Crystal; Symmetry; lab value; Theory; Remark; Result
cubic Ba2CoO6P; Fm-3m; -; GGA-PBEsol; doubtful: the cell is unstable against strain in DFT; "c11 28.29 GPa; c12 219.8 GPa; c44 124.9 GPa"
monoclinic ClISr; C2/m; -; PBEsol+D3(BJ); -; calculated Eg (direct) 4.803 eV
monoclinic AgAuIn4Ni2; P2/m; -; BEEF-vdW; -; volume 21.3 Å³/atom
TiCoGe; P-62m; a = 6.222, c = 3.727 Å (Fe2P type, hexagonal, X-ray diffraction); r2SCAN meta-GGA; -; "lattice parameter a 6.175 Å; unit cell dimension c 3.690 Å; ρ_calc 7.337 g/cm³; mean nearest-neighbour distance 2.454 Å; minimum first-shell distance around Co 2.380 Å; largest Co–ligand distance in the first coordination shell 2.953 Å"